Task: estimate the r2SCAN+rVV10 result for CsPS5Ti (No. 2).
Answer: formation enthalpy -1.12 eV atom⁻¹

Q: What does r2SCAN give for CaRh5Y4 (No. 123)?
A: The formation enthalpy is -0.78 eV atom⁻¹.

Q: What does r2SCAN give for InK4La3O8 (No. 166)?
A: The formation enthalpy is -2.54 eV atom⁻¹.

Q: What does r2SCAN+U+rVV10 give for CoI4RbTl (No. 11)?
A: The formation enthalpy is -0.82 eV atom⁻¹.

Task: estimate the r2SCAN result for Al7Au3Lu (No. 167).
Answer: formation enthalpy -0.53 eV atom⁻¹

Task: estimate the r2SCAN+U result for FeV5O12 (P1).
Answer: formation enthalpy -2.29 eV atom⁻¹

Task: estimate the r2SCAN result for AsCdO4Rb (No. 11).
Answer: formation enthalpy -1.61 eV atom⁻¹

Q: What does r2SCAN give for ClLaO2Pb (No. 11)?
A: The formation enthalpy is -2.58 eV atom⁻¹.

Task: estimate the r2SCAN+rVV10 result for As5La4Sr (No. 71).
Answer: formation enthalpy -1.67 eV atom⁻¹

Task: estimate the r2SCAN result for Ho2O3 (C2/m).
Answer: formation enthalpy -3.92 eV atom⁻¹
In experiments on Ho2O3 (C-type, Ia-3), the formation enthalpy is -1880.7 kJ/mol (298 K).

Q: What does r2SCAN give for BaMg2N2 (No. 164)?
A: The formation enthalpy is -0.75 eV atom⁻¹.

Q: What does r2SCAN+rVV10 give for Ag3AlSe3 (No. 14)?
A: The formation enthalpy is -0.43 eV atom⁻¹.

Q: What does r2SCAN give for Al2Ni2Zn (No. 164)?
A: The formation enthalpy is -0.45 eV atom⁻¹.

Q: What does r2SCAN give for FH2O2Sm (No. 11)?
A: The formation enthalpy is -2.64 eV atom⁻¹.

Task: estimate the r2SCAN result for AmTa2O7 (C2/m).
Answer: formation enthalpy -3.07 eV atom⁻¹

Task: estimate the r2SCAN+rVV10 result for CeNp2S6Tl2 (No. 12).
Answer: formation enthalpy -1.63 eV atom⁻¹

Q: What does r2SCAN give for Cu2Ga3Pd (No. 26)?
A: The formation enthalpy is -0.24 eV atom⁻¹.

Q: What does r2SCAN give for NaAs (P212121)?
A: The formation enthalpy is -0.51 eV atom⁻¹.
As measured, it has a formation enthalpy of -96.2 kJ/mol, or -0.499 eV/atom (single crystal, 298.15 K).

Task: estimate the r2SCAN result for Ag2Ga3Zn3 (No. 12).
Answer: formation enthalpy 0.06 eV atom⁻¹

Task: estimate the r2SCAN result for BaCuSn2Zn (No. 119).
Answer: formation enthalpy -0.40 eV atom⁻¹

Q: What does r2SCAN give for N6NpU2 (No. 12)?
A: The formation enthalpy is -1.42 eV atom⁻¹.

Q: What does r2SCAN give for Y5RuAu2 (Pbam)?
A: The formation enthalpy is -0.62 eV atom⁻¹.

Task: estimate the r2SCAN result for AsHf2NiP (No. 194).
Answer: formation enthalpy -1.10 eV atom⁻¹

Task: estimate the r2SCAN+rVV10 result for CaLa5Te6 (C2/m).
Answer: formation enthalpy -1.84 eV atom⁻¹